Computed values

| Formula | Case | Functional | Remark | Result |
|---|---|---|---|---|
| m-Hf0.5Zr0.5O2 (001) slab in vacuum (P21/c, 6 cation layers) | interleaved Hf and Zr planes, top and bottom surfaces each with 4 H2O adsorbed per 27 Å² cell | one-shot HSE06 on r2SCAN+rVV10 orbitals and geometries | not checked against measurements | ΔE vs. bulk m-phase (P21/c) and free H2O at 0 K -184.7 meV per cation |
| t-ZrO2 (101) slab in vacuum (P42/nmc, 6 cation layers) | Miller indices referred to a 3.6 × 3.6 × 5.2 Å cell, 2 H2O adsorbed per 45 Å² surface cell on each side | PBEsol on r2SCAN+rVV10 geometries | not checked against measurements | ΔE vs. bulk m-phase (P21/c) and free H2O at 0 K 149.4 meV per cation; energy of the parent bulk crystal relative to the bulk monoclinic (P21/c) phase 78.7 meV per cation |